amorphous Al0.73Hf0.2Y0.07O1.6 was studied in r2SCAN+rVV10 (remark: a learned potential made the glass; this method failed its lab check; its conductivities tend to be low), where its harmonic (Allen-Feldman) thermal conductivity at 600 K equals 1.30 W m-1 K-1.

Within r2SCAN+rVV10, amorphous In0.17As0.29Se0.54 (remark: a learned potential made the glass; this method failed its lab check; its conductivities tend to be low) is found to have a harmonic (Allen-Feldman) thermal conductivity at 100 K of 0.148 W m-1 K-1, a harmonic (Allen-Feldman) thermal conductivity at 150 K of 0.158 W m-1 K-1, a harmonic (Allen-Feldman) thermal conductivity at 200 K of 0.162 W m-1 K-1, a harmonic (Allen-Feldman) thermal conductivity at 250 K of 0.165 W m-1 K-1, a harmonic (Allen-Feldman) thermal conductivity at 400 K of 0.167 W m-1 K-1 and a harmonic (Allen-Feldman) thermal conductivity at 500 K of 0.168 W m-1 K-1.

Within r2SCAN+rVV10, amorphous Zn70Sn18In12 oxide (remark: a learned potential made the glass; this method failed its lab check; its conductivities tend to be low) is found to have a harmonic (Allen-Feldman) thermal conductivity at 600 K of 0.896 W m-1 K-1.

amorphous Zr0.29Ti0.28Sr0.23Si0.2O1.77 was studied in r2SCAN+rVV10 (remark: a learned potential made the glass; this method failed its lab check; its conductivities tend to be low), where its harmonic (Allen-Feldman) thermal conductivity at 600 K equals 0.921 W m-1 K-1.